DFT results

- Ba$_{2}$Ca$_{2}$PBiO (#107), neutral vacant barium site (14-fold site), 35-atom cell, from the pure elements: vdW-DF2 (remark: doubtful: it includes the strain energy of another functional's geometry) formation energy 3.13 eV
- Co$_{3}$Pt$_{5}$ (110) surface (#123), 7.6 Å film: HSEsol (remark: doubtful: it includes the strain energy of another functional's geometry) E$_{surf}$ 2.27 J m-2
- Zr$_{2}$AgAl$_{2}$ (100) surface (#127), 6.6 Å film: SevenNet-l3i5 (machine-learned potential) E$_{surf}$ 1.35 J m-2
- Ru$_{3}$B (110) surface (#63), 10.6 Å film: PBEsol work function 4.57 eV
- CaMn$_{4}$Al$_{8}$ (#71), neutral vacant aluminum site (14-fold site), 26-atom cell, from the pure elements: HSE06 (remark: doubtful: it includes the strain energy of another functional's geometry) formation energy -6.20 eV
- divanadium trioxide (#148): vdW-DF net spin moment 0.24 Bohr magnetons per atom
- Cu2O (Cmcm), (100) surface, 5.5 Å film: r2SCAN ionisation energy 4.71 eV [experiment: Cu2O (Pn-3m): ionisation energy = 5.4 eV]
- CsRbAg$_{2}$ZrTe$_{4}$ (#3), bismuth-on-tellurium substitution (site 1 of 2), 1 in 16: HSE06 calculated max. energy gap near E$_{F}$ 0.878 eV, calculated HOMO-LUMO energy gap ΔE$_{HL}$ 0.842 eV, M$_{tot}$ per cell 1 μB, largest atomic spin magnetic moment 0.328 μB
- ZrOsAs (10-10) surface (#189), 11.3 Å film: PBEsol work function 3.80 eV
- BaSbAsO$_{6}$ (#149), neutral vacant oxygen site, 27-atom cell, from the pure elements: SevenNet-l3i5+D3(BJ) (machine-learned potential) formation energy 3.18 eV
- Cu$_{5}$CoPt$_{2}$Ni$_{6}$ (#8): PBEsol (remark: doubtful: the cell and its end members may not have kept one structure) energy relative to the composition-weighted average of Cu$_{5}$Co$_{3}$Ni$_{6}$ and Cu$_{5}$Pt$_{3}$Ni$_{6}$ in their Cm forms 10.03 meV/atom
- Mg₃SnSTeSe₂ (Cm): WC formation energy per atom -1.02 eV/atom
- Pd$_{4}$Ag (110) surface (#71), 9.0 Å film: N12 (remark: doubtful: it includes the strain energy of another functional's geometry) E$_{surf}$ 1.34 J m-2
- K$_{2}$CuP (#63), nickel-on-copper substitution, 1 in 8: WC M$_{tot}$ per cell 1 μB, largest atomic spin magnetic moment 0.605 μB
- YSc$_{2}$AlO$_{6}$ (#146), silicon-on-aluminum substitution, 1 in 4: HSE06 substitutional energy 3.98 eV
- BaRhIn$_{2}$ (#63): rMS-RPBEl electronic DOS in a window of about ±0.2 eV centered on the Fermi energy 0.510 states/eV per atom
- La5Cu4Zn (P4/mmm), (101) surface, 7.1 Å film: vdW-DF calculated band-gap energy 0.00 eV
- Au$_{4}$ZnGe (010) surface (#70), 4.5 Å film: PBEsol work function 4.97 eV
- Fe$_{2}$Pt$_{5}$Pd$_{5}$ (#12), silver-on-platinum substitution (next to 2 Fe, 7 Pd and 3 Pt), 1 in 15: r2SCAN electronic DOS in a window of about ±0.4 eV centered on the Fermi energy 0.760 states/eV per atom, spin polarization P close to the Fermi level -19.64 %, M$_{tot}$ per cell 29.96 μB, largest atomic spin magnetic moment 3.571 μB
- FrSnTe$_{3}$ (#2), bismuth-on-tin substitution, 1 in 6: optPBE-vdW (remark: doubtful: it includes the strain energy of another functional's geometry) substitutional energy 0.63 eV
- Zr$_{2}$TaGe$_{2}$ (#127): r2SCAN length of lattice vector a 6.969 Å, c-axis length 3.781 Å, ρ$_{calc}$ 9.200 g/cm3, mean NN distance 2.657 Å, closest atom–atom distance 2.570 Å
- Ga$_{3}$AlBAs$_{5}$ (100) surface (#44), 3.8 Å film: HSE06 calculated E$_{g}$^dir 1.984 eV
- La$_{4}$Ge$_{2}$As (#122), antimony-on-arsenic substitution, 1 in 4: SevenNet-l3i5 (machine-learned potential) substitutional energy 0.55 eV
- CrRh5 (P-62m), (10-10) surface, 4.0 Å film: PBEsol net spin moment 0.26 Bohr magnetons per atom